Computed values

1. gas-phase dissociative electron attachment e⁻ + Ti(GeH3)(NMe2)3 → Ti(NMe2)3⁻ + GeH3: ωB97M-V//ωB97X-D3(BJ) (remark: not checked against measurements; a ground state's spin is unsure) thermochemical threshold at 0 K 2.33 eV
2. gas-phase dissociative ionization e⁻ + BCl2(dmae) → BCl2⁺ + dmae + 2 e⁻, dmae: 2-dimethylaminoethoxo: CCSD(T)//ωB97X-D3(BJ) (remark: not checked against measurements) thermochemical threshold at 0 K 13.86 eV
3. gas-phase dissociative ionization e⁻ + Zr(OMe)4(SMe2) → Zr(OMe)3(SMe2)⁺ + OCH3 + 2 e⁻: B2GP-PLYP-D3(BJ)//ωB97X-D3(BJ) (remark: not checked against measurements) thermochemical threshold at 0 K 9.12 eV
4. gas-phase dissociative electron attachment e⁻ + Ge(Me-amd)2 → Ge(Me-amd)⁻ (rearranged) + Me-amd, Me-amd: N,N'-dimethylacetamidinato: ωB97M-V//ωB97X-D3(BJ) (remark: not checked against measurements) thermochemical threshold at 0 K 3.10 eV
5. gas-phase ion-pair formation e⁻ + InMe(NMe2) → InMe⁻ + NMe2⁺ (rearranged) + e⁻: B2GP-PLYP-D3(BJ)//ωB97X-D3(BJ) (remark: not checked against measurements) thermochemical threshold at 0 K 6.69 eV
6. the gas-phase dissociative ionization e⁻ + SbCl2(NEtMe) → SbCl2⁺ + NEtMe + 2 e⁻: CCSD(T)//ωB97X-D3(BJ) (remark: not checked against measurements) thermochemical threshold at 0 K 10.75 eV
7. the gas-phase dissociative ionization e⁻ + MnCp(CO)2(PF3) → Mn(CO)2(PF3) + Cp⁺ + 2 e⁻: r²SCAN-D4//ωB97X-D3(BJ) (remark: not checked against measurements; the double hybrid and the other functionals disagree) thermochemical threshold at 0 K 13.09 eV
8. the gas-phase dissociative electron attachment e⁻ + NbF4(NCO) → NbF3(NCO) + F⁻: CCSD(T)//ωB97X-D3(BJ) (remark: not checked against measurements) thermochemical threshold at 0 K 1.88 eV
9. the gas-phase dissociative ionization e⁻ + Sc(OH)(OEt)2 → Sc(OH)(OEt)⁺ + OEt + 2 e⁻: B2GP-PLYP-D3(BJ)//ωB97X-D3(BJ) (remark: not checked against measurements; a structure keeps a stray imaginary mode) thermochemical threshold at 0 K 10.74 eV
10. gas-phase ion-pair formation e⁻ + SeMe(NiPr2) → SeMe⁻ + NiPr2⁺ (rearranged) + e⁻: r²SCAN-D4//ωB97X-D3(BJ) (remark: not checked against measurements) thermochemical threshold at 0 K 4.82 eV
11. the gas-phase ion-pair formation e⁻ + GeH3(hmds) → GeH3⁻ + hmds⁺ (rearranged) + e⁻, hmds: bis(trimethylsilyl)amido: ωB97M-V//ωB97X-D3(BJ) (remark: not checked against measurements) thermochemical threshold at 0 K 7.71 eV
12. gas-phase dissociative electron attachment e⁻ + YEt2(NH2) → YEt(NH2)⁻ + C2H5: PBE0-D3(BJ)//ωB97X-D3(BJ) (remark: not checked against measurements) thermochemical threshold at 0 K 1.86 eV
13. the gas-phase dissociative ionization e⁻ + VCl3(NiPr2) → VCl2(NiPr2)⁺ (rearranged) + Cl + 2 e⁻: r²SCAN-D4//ωB97X-D3(BJ) (remark: not checked against measurements; a ground state's spin is unsure) thermochemical threshold at 0 K 10.97 eV
14. the gas-phase dissociative ionization e⁻ + Co(CO)2(NO)(SMe2) → Co(CO)2(SMe2) + NO⁺ + 2 e⁻: r²SCAN-D4//ωB97X-D3(BJ) (remark: not checked against measurements) thermochemical threshold at 0 K 12.10 eV
15. gas-phase dissociative electron attachment e⁻ + LaCp2H → LaCp2⁻ + H: B2GP-PLYP-D3(BJ)//ωB97X-D3(BJ) (remark: not checked against measurements; a ground state's spin is unsure) thermochemical threshold at 0 K 2.38 eV
16. gas-phase dissociative electron attachment e⁻ + MgCp(SiH3) → Mg(SiH3) + Cp⁻: ωB97M-V//ωB97X-D3(BJ) (remark: not checked against measurements) thermochemical threshold at 0 K 1.89 eV
17. gas-phase ion-pair formation e⁻ + CoH(chd) → Co(chd)⁺ + H⁻ + e⁻, chd: 1,3-cyclohexadiene: CCSD(T)//ωB97X-D3(BJ) (remark: not checked against measurements; spin-contaminated) thermochemical threshold at 0 K 8.21 eV
18. the gas-phase dissociative electron attachment e⁻ + Hf(OMe)4(py) → Hf(OMe)4⁻ + pyridine, py: pyridine: ωB97M-V//ωB97X-D3(BJ) (remark: not checked against measurements) thermochemical threshold at 0 K 1.45 eV
19. dissociative electron attachment to gas-phase TaF5(NH3) giving TaF4(NH3)⁻ (a weakly bound complex of fragments) + F: CCSD(T)//ωB97X-D3(BJ) (remark: not checked against measurements) thermochemical threshold at 0 K 5.07 eV
20. gas-phase dissociative ionization e⁻ + TeCl(OSiMe3) → TeCl⁺ + OSiMe3 + 2 e⁻: B2GP-PLYP-D3(BJ)//ωB97X-D3(BJ) (remark: not checked against measurements) thermochemical threshold at 0 K 11.74 eV
21. gas-phase dissociative ionization e⁻ + PCl2(hmds) → PCl(hmds)⁺ + Cl + 2 e⁻, hmds: bis(trimethylsilyl)amido: r²SCAN-D4//ωB97X-D3(BJ) (remark: not checked against measurements) thermochemical threshold at 0 K 9.78 eV
22. gas-phase ion-pair formation e⁻ + WCl5(NEt2) → WCl4(NEt2)⁺ + Cl⁻ + e⁻: r²SCAN-D4//ωB97X-D3(BJ) (remark: not checked against measurements) thermochemical threshold at 0 K 6.25 eV
23. gas-phase ion-pair formation e⁻ + HfCp(OMe) → Hf(OMe)⁺ + Cp⁻ + e⁻: CCSD(T)//ωB97X-D3(BJ) (remark: not checked against measurements; spin-contaminated) thermochemical threshold at 0 K 8.62 eV
24. the gas-phase dissociative ionization e⁻ + AcOnBu → CH3C(O)OCH2 + nPr⁺ (rearranged) + 2 e⁻, parent molecule: butyl acetate: CCSD(T)//ωB97X-D3(BJ) (remark: a structure keeps a stray imaginary mode) thermochemical threshold at 0 K 11.07 eV
25. gas-phase dissociative ionization e⁻ + GaMe2(nBu) → GaMe2 + nBu⁺ (rearranged) + 2 e⁻: CCSD(T)//ωB97X-D3(BJ) (remark: not checked against measurements) thermochemical threshold at 0 K 10.28 eV
26. gas-phase dissociative electron attachment e⁻ + MgCp(vinyl) → Mg(vinyl)⁻ + Cp: PBE0-D3(BJ)//ωB97X-D3(BJ) (remark: not checked against measurements) thermochemical threshold at 0 K 2.57 eV
27. electron-impact dissociative ionization of gaseous Pt(NH2)(acac) to Pt(NH2)⁺ and neutral acac, with 2 electrons leaving, acac: acetylacetonato: ωB97M-V//ωB97X-D3(BJ) (remark: not checked against measurements) thermochemical threshold at 0 K 11.77 eV
28. gas-phase dissociative electron attachment e⁻ + BMe3(NMe3) → BMe2(NMe3) + CH3⁻: CCSD(T)//ωB97X-D3(BJ) (remark: not checked against measurements) thermochemical threshold at 0 K 3.99 eV
29. the gas-phase dissociative electron attachment e⁻ + W(CO)5(NCMe) → W(CO)4(NCMe)⁻ + CO, NCMe: acetonitrile: B2GP-PLYP-D3(BJ)//ωB97X-D3(BJ) (remark: not checked against measurements) thermochemical threshold at 0 K 0.42 eV
30. gas-phase dissociative ionization e⁻ + In(OH)(Me-amd)2 → In(OH)(Me-amd) + Me-amd⁺ (rearranged) + 2 e⁻, Me-amd: N,N'-dimethylacetamidinato: PBE0-D3(BJ)//ωB97X-D3(BJ) (remark: not checked against measurements) thermochemical threshold at 0 K 11.33 eV
31. the gas-phase dissociative ionization e⁻ + RuCpH(CO) → RuCpH + CO⁺ + 2 e⁻: CCSD(T)//ωB97X-D3(BJ) (remark: not checked against measurements; some of this molecule's thresholds have a large triples correction) thermochemical threshold at 0 K 16.11 eV
32. gas-phase dissociative electron attachment e⁻ + La(SiMe3)Cl2 → LaCl2 + SiMe3⁻: PBE0-D3(BJ)//ωB97X-D3(BJ) (remark: not checked against measurements) thermochemical threshold at 0 K 1.54 eV